DFT results

At the r²SCAN level, BaGe (Cmcm) (uniaxially strained by +2% along [001]) (remark: doubtful) shows a Fermi-surface average of vF of 3.120 10⁵ m/s.